DFT-PBEsol predicts that orthorhombic ScMo<sub>2</sub>B<sub>4</sub> [Immm] has an electron-phonon resistivity at 300 K of 17.5 micro-ohm cm.

DFT-PBEsol gives orthorhombic Ag<sub>2</sub>SbS<sub>3</sub> [Imm2] a Debye temperature (elastic) of 173.2 K.

HSE12 predicts that rhombohedral In<sub>2</sub>Ga<sub>2</sub>N<sub>3</sub>Sb [R3m] (at 16 GPa) has a computed electronic band gap of 0.00 eV.

rVV10 gives CuCOBr [Pmn21] a softest optical mode frequency at q = 0 (negative if unstable) of 53.57 1/cm.

DFT-PBEsol gives rhombohedral NaIrSe<sub>2</sub> [R3m] (remark: doubtful) a low-frequency dielectric constant of 16.4.

DD-r2SCANH predicts that LuSc3O6 [R3] has a computed minimum direct energy gap of 7.275 eV.

SevenNet-l3i5 (machine-learned potential) gives AgIn3As2Se2 [P-4m2] (remark: without LO-TO splitting) a top zone-centre optical mode of 205 1/cm.

SCAN gives tetragonal ordered In<sub>0.75</sub>Ga<sub>0.25</sub>Bi [I-42m] a density of states N(E) averaged over approximately E<sub>F</sub> ± 0.2 eV of 0.103 states/eV per atom.